Simulation summary

We ran RPBE on N diffusion along the (11-23)[1-100] symmetric tilt grain boundary in hcp Ru (remark: the same calculation in r2SCAN missed its lab check) and found that its Q = E<sub>f</sub> + E<sub>m</sub> along [1-100] (E<sub>f</sub> = 0 if no defect must form) is 0.75 eV, its Q = E<sub>f</sub> + E<sub>m</sub> along [11-2-2] (E<sub>f</sub> = 0 if no defect must form) is 0.83 eV, its minimum activation energy over directions, referenced to bulk diffusion is -0.13 eV and its activation energy in the easiest direction minus the bulk value, plus the segregation energy is -1.55 eV.